First-principles data

1. SnZn4Sr (F-43m): DFT (r2SCAN) formation energy -0.06 eV/atom
2. CoMoTaTi (Imm2): DFT (PBEsol) formation energy -0.09 eV/atom
3. GaMgPt4Y2 (P-3m1): PET-OMat-S (machine-learned potential) formation energy -1.04 eV/atom
4. IrRbCs2O6 (Fm-3m): DFT (PBEsol) formation energy -1.08 eV/atom
5. Al3CoNb2 (Cmmm): DFT (LDA) formation energy -0.30 eV/atom
6. LaBaSe2F (P4/nmm): PET-MAD-S 1.6+D3(BJ) (machine-learned potential) formation energy -2.90 eV/atom
7. Zr4B2SbS (P-6m2): DFT (r2SCAN) formation energy -1.09 eV/atom
8. YLaCu2S4 (I-4m2): DFT (r2SCAN) formation energy -1.42 eV/atom
9. MgFe2B2 (I4/mmm): DFT (PBEsol) (remark: not the ground state) formation energy -0.22 eV/atom
10. BiTlInCs (R3m): DFT (LDA) (remark: doubtful: it relaxed to a cell whose proportions differ from the given one's by over 8%) formation energy -0.21 eV/atom
11. Ba4PBiS (I4mm): hybrid DFT (HSE06) formation energy -1.26 eV/atom
12. BAl5N5Sb (P3m1): PET-MAD-S 1.6 (machine-learned potential) (remark: doubtful: it includes the strain energy of another functional's geometry) formation energy -1.03 eV/atom
13. ZnCd3S3Se (Amm2): DFT (LDA) (remark: doubtful: it includes the strain energy of another functional's geometry) formation energy -0.66 eV/atom
14. C3H5NSe2 (P-1): rVV10 formation energy -0.01 eV/atom
15. C16H10CdN4S4 (C2): DFT (LDA) (remark: doubtful: it includes the strain energy of another functional's geometry) formation energy -0.04 eV/atom
16. MnNa2S2 (Ibam): DFT (r2SCAN) (remark: not the ground state) formation energy -1.23 eV/atom
17. Al7P2As3Sb2 (R3m): DFT (PBEsol) formation energy -0.33 eV/atom
18. PtHf2Si2 (C2/m): DFT (LDA) (remark: doubtful: it includes the strain energy of another functional's geometry) formation energy -1.00 eV/atom
19. Pd4W3V5 (I4mm), I4mm configuration, 33% heteroatomic pairs: DFT (r2SCAN) formation energy -0.08 eV/atom
20. ordered Ge0.8125Si0.1875 (R3m): DFT (PBEsol) formation energy 0.01 eV/atom
21. CeSb5 (C2/m): hybrid DFT (HSE06) (remark: doubtful: it includes the strain energy of another functional's geometry) formation energy -0.27 eV/atom
22. SnLi4Sc (F-43m): r²SCAN-L formation energy -0.12 eV/atom
23. Fe12Co3Ni (Pm-3m): SOGGA formation energy 0.00 eV/atom
24. UMo6S8 (R-3): PBEsol+D3(BJ)-ATM (remark: doubtful: it includes the strain energy of another functional's geometry) formation energy -0.97 eV/atom